Simulation summary

[HSE06-D3(BJ)//r2SCAN+rVV10 with a ωB97M-V cluster correction] dimer-reconstructed Si(100)-(2×1) surface with each dimer atom capped by one Cl, etch step (*Ge)(*Si)SiCl2 + Cl(g) → (*Si)SiCl3 + *Ge• (Cl• breaking the Si-Ge back bond, from the Si side; once the site has reacted with 1 Cl2; Ge in place of one of the site's Si neighbours), 1.18 nm² cell (remark: not checked against measurements; includes the strain of a crowded layer; without the halogen atom's spin-orbit coupling): adsorption energy of the unreacted molecule (negative = exothermic) = -0.20 eV, reaction energy ΔE_r from the isolated reactants to the product = -2.73 eV
[rev-vdW-DF2//r2SCAN+rVV10] α-quartz SiO2(0001) with 9.7 geminal silanols per nm², reaction O-H* + HfCl4 → O-HfCl3* + HCl (first ligand exchange), 1.44 nm² cell (remark: not checked against measurements): precursor-state adsorption energy before reaction (negative = bound) = -0.83 eV, reaction energy ΔE, separated reactants → separated products = -0.18 eV, energy of the separated products relative to the separated reactants, at the best site found = -0.44 eV, E(adsorbed products) − E(separated reactants), before desorption = -0.49 eV, energy cost of desorbing the gaseous product from the surface = 0.31 eV